Co3SrO6 (space group C2)
functional: r2SCAN+U
largest atomic moment: 1.04 μB
magnetisation: 0.00 T
lead of parallel spins over the best other order: -4 meV per magnetic atom